Simulation summary

β-Si3N4 (P63/m), interstitial Ti, net spin 2 μB at charge 0 and 1 μB at charge -1, in a metastable form at charge 0 / r²SCAN + one-dimensional multiphonon theory with HSE06 coupling (remark: one charge is never the lowest (negative U); from an extrapolated curve; other routes probably dominate; such values missed their lab check badly, and real capture can be far faster) / direct multiphonon hole capture cross-section at 300 K, charge state -1: 3.4e-22 cm²